First-principles data

GGA-PBEsol predicts that Br3 Cs2 I3 Mo1 (P-3m1, trigonal) has a net magnetic moment μ of 0.22 Bohr magnetons per atom.